Calculated properties

The (010) surface plane of AlCoNb (Pnma, orthorhombic) (film thickness 3.9 Å) was studied in PBEsol, where its E_vac − EF equals 4.62 eV.

Within PBEsol, the (100) surface plane of Fe4Sn2U (P42/mnm, tetragonal) (film thickness 10.6 Å) (remark: doubtful) is found to have a magnetic moment of 0.59 μB per atom.

A substitutional yttrium impurity at the calcium site in Ca2IrSn8 (P4/mmm, tetragonal) (1/8 substitution) was studied in r²SCAN, where its lattice parameter a equals 4.689 angstrom, its length of lattice vector c equals 12.54 angstrom, its avg. dopant–NN distance (13 neighbors) equals 3.362 angstrom and its lattice volume change on a per-atom basis equals -0.271 %.

Within PBEsol, the (11-20) surface plane of BaCu2Rh (R-3m, rhombohedral) (film thickness 6.4 Å) is found to have a theoretical band gap of 0.00 eV.

Within r²SCAN, Co3Fe5NiPt (P4mm, tetragonal) is found to have a lattice parameter a of 2.783 angstrom, a length of lattice vector c of 15.43 angstrom, a crystal density of 9.861 g/cm³, a ⟨dNN⟩ of 2.476 angstrom and a min. internuclear distance of 2.438 angstrom.

A neutral In vacancy (site 6 of 6) in In6N5As (P3m1) (36-atom cell) was studied in PBEsol (remark: doubtful: the moment doesn't fit the electron count, so bands are partly filled on this k-mesh), where its total magnetic moment per cell equals 1.376 μB and its maximum local spin moment equals 0.322 μB.

Within r²SCAN, a neutral Ca-on-Pd antisite in Ca2RhPd (Fm-3m) (32-atom cell) is found to have a mean radial shift ⟨Δr⟩ of the defect's first neighbours (negative if inward) of 0.166 angstrom and a max. displacement of host atoms of 0.166 angstrom.

Cl6In2NaSc (R3, rhombohedral) was studied in r²SCAN, where its lattice parameter a equals 7.336 angstrom and its length of lattice vector c equals 17.64 angstrom.

Within v2-sregTM, the (100) surface of Ca2Pd2Bi (P4/mbm) (7.8 Å film) is found to have an E_vac − EF of 3.00 eV.

AsCuNaRb (Ama2, orthorhombic) was studied in PBEsol, where its polycrystalline transverse sound velocity equals 1.178 km s⁻¹ and its Debye temperature from elastic constants equals 133.9 K.

Within BEEF-vdW, a sheet of NbMo2SSe5 (Cm) (1 layer) (remark: doubtful) is found to have an E_vac − EF of 5.72 eV.

Neutral interstitial hydrogen in Cs5F4H (I4/m, tetragonal) (30-atom host supercell) was studied in HSE06, where its theoretical largest eigenvalue gap in the neighborhood of the Fermi level equals 2.660 eV, its theoretical HOMO-LUMO energy gap ΔEHL equals 1.507 eV, its total magnetic moment per cell equals 1 μB and its maximum local spin moment equals 0.035 μB.